Simulation summary

HSEsol predicts that SnGe₄Si (1 0 0) in I4̄m2 (H-capped slab of thickness 8.2 Å) has an ionization potential of 4.7 eV.

HSE06 predicts that ordered Y₂Se₀.₅S₁.₅Te in C2 has an average volume per atom of 31 A^3/atom.

MACE-MPA-0 (machine-learned potential) gives ordered Mg₀.₇₅Zn₀.₂₅Ga in Immm a Hill-averaged shear modulus GH of 13.84 GPa, an aggregate Young's modulus Y (VRH) of 37.63 GPa, a Poisson's ratio (Voigt–Reuss–Hill average) of 0.360, a polycrystalline longitudinal sound velocity of 3.749 km s⁻¹, a polycrystalline shear wave velocity of 1.755 km s⁻¹ and a Debye temperature (elastic) of 219.4 K.

PBEsol predicts that MgCd2Y3Cu3 in Amm2 has an incompressibility of 76 GPa.

EAM (force field) predicts that the Mo-W-Pt compound Mo₂WPt₁₂ in I4/m has an average volume per atom of 15 A^3/atom.

PBEsol gives the (1 0 0) facet of TiV₂N (titanium vanadium nitride) in P4/nmm (7.5 Å thick layer) a work function of 3.6 eV.

r²SCAN gives Ti4InSnC2 in P-6m2 a unit-cell edge length a of 3.148 Å and a cell length c of 13.94 Å.

PBEsol predicts that a thin film exposing the (100) face of V-Ga compound V₃Ga₂ (around 10 angstroms thick, outermost gallium swapped out for indium) has a density of states N(E) averaged over approximately EF ± 0.2 eV of 0.839 states/eV per atom.

PBEsol gives TiNi₁₂Sb₃ (titanium nickel antimonide) in P4/mmm an incompressibility of 198 GPa.

r²SCAN predicts that Se(P) (7-fold site) in Sc₂Ru₁₂P₇ (scandium ruthenium phosphide) in P6̄ (1/14 substitution) has a unit-cell edge length a of 9.312 Å, a cell length c of 3.900 Å, an avg. dopant–NN distance (7 neighbors) of 2.472 Å and a ΔV/V (per-atom volumes) of 0.774 %.

r²SCAN predicts that a thin film exposing the (101̄0) face of Pd₂Te₃ (palladium telluride) (around 11 angstroms thick, outermost tellurium swapped out for sulfur) has a density of states N(E) averaged over approximately EF ± 0.2 eV of 0.382 states/eV per atom.

PBEsol gives the (0 1 0) facet of Ni-Ga-Al compound Ni₆GaAl₅ in Cmmm (12.2 Å thick layer) a work function of 4.8 eV.

LDA gives a thin film exposing the (110) face of Ta-In compound Ta₃In (thickness ≈ 7 Å) a density of states N(E) averaged over approximately EF ± 0.2 eV of 1.012 states/eV per atom.

mBEEF predicts that the (1 0 0) facet of La-Ga compound La₅Ga₂ in C2/c (8.0 Å thick layer) has a work function of 2.6 eV.

PET-MAD-S 1.6 (machine-learned potential) predicts that ScInTe₂ (scandium indium telluride) in R3̄m has an incompressibility of 35 GPa.

PBEsol+DMFT predicts that the (010) surface of Ta10Nb3 in P-1 (10.8 Å film) has a maximum long-time d-shell magnetic moment in the paramagnetic phase of 0.146 μ_B, a max. instantaneous d moment of 1.766 μ_B and a quasiparticle mass enhancement of 1.025.

PBEsol gives ScZrRuCo in F-43m an incompressibility of 165 GPa.

r²SCAN predicts that a neutral Ge vacancy (site 7 of 9) in SnGe9Si6 in R3m (48-atom cell) has an avg. 1NN radial relaxation around the defect (+ outward, − inward) of -0.604 Å and a largest displacement magnitude among host-lattice atoms of 2.253 Å.

SevenNet-l3i5 (machine-learned potential) gives the Hf-Pt-Ga compound Hf₂PtGa₂ in C2/m a frequency of the lowest Γ-point optical mode (negative values denote imaginary frequencies) of 48.26 cm⁻¹.

r²SCAN gives F(O) (next to 2 Al, 1 Mg and 1 Zn) in ordered Mg₀.₅Zn₀.₅Al₂O₄ in R3m (1/16 substitution) a substitution energy of 2.7 eV.

r²SCAN predicts that the (0 0 1) facet of Pd-Al compound Pd₈Al in I4/mmm (5.8 Å thick layer) has a work function of 4.9 eV.

optPBE-vdW predicts that the (101̄0) facet of Hf-Au-Cu-Al compound Hf₃Au₂CuAl₃ in P6̄2m (11.6 Å thick layer) has a density of states N(E) averaged over approximately EF ± 0.2 eV of 0.649 states/eV per atom.

LDA gives the (101̄0) facet of Sc₃ZnGa₃Ge₂ (scandium zinc gallium germanide) in P6̄2m (17.6 Å thick layer) a work function of 3.6 eV.

LDA gives Co₃Ge₄ (cobalt germanide) in C2/m a density of states N(E) averaged over approximately EF ± 0.4 eV of 0.829 states/eV per atom.

HSE06 predicts that KNbO3 in Amm2 has a theoretical largest gap near EF of 3.611 eV and a theoretical energy gap between occupied and unoccupied states of 3.611 eV.

PBE0 gives Sc(Cu) in stannite Cu₂CdSnSe₄ in I4̄2m (1/10 substitution) a theoretical energy gap between occupied and unoccupied states of 0.000 eV.

HSE06 gives NbW2Ta in Immm a density of states N(E) averaged over approximately EF ± 0.4 eV of 0.641 states/eV per atom.

PBEsol+D3(BJ) gives Sr₃STeSe in P2/m a direction-averaged hole mass mh (harmonic mean) of 0.373 m_0.

optB88-vdW predicts that CsCuZnSe₂ (cesium copper zinc selenide) in Cmme (remark: doubtful: it includes the strain energy of another functional's geometry) has a ΔHf of -0.8 eV/atom.

PBEsol predicts that neutral V(La) (13-fold site) in La-Co-Sn compound La₉Co₂Sn₃ in P3̄m1 (28-site supercell) has a density of states N(E) averaged over approximately EF ± 0.4 eV of 0.852 states/eV per atom.

PBEsol predicts that Ga substituting for Ge (next to 2 Ge and 2 Si) in Sn2Ge3Si7 in Cm (1 in 9) has a theoretical energy gap between occupied and unoccupied states of 0.000 eV.

TASK gives MgPbBr₄ (magnesium lead bromide) in P2/m a theoretical minimum direct energy gap of 5.009 eV.